ZnSm2Y (space group P4mm), on the lattice of MgSm2Y by PBEsol → near-Fermi-level density of states (DOS, window half-width ≈ 0.2 eV) 4.521 states/eV per atom, ⟨v$_F$⟩ 0.620 10⁵ m/s, near-E$_F$ spin polarization 78.96 %, largest on-site spin moment 6.161 Bohr magnetons
InGa$_5$B$_2$Sb$_8$ (space group R3m) by HISS+SOC (remark: doubtful: the gap is so narrow that the bands may be crossed or inverted) → theoretical direct band gap 0.058 eV
BaSr$_3$SnGe$_3$ (space group Pmm2) by r²SCAN → theoretical band gap 0.00 eV
SNF (space group P-421c) by HSE06+D3(BJ) → volume per atom 14.8 Å3/atom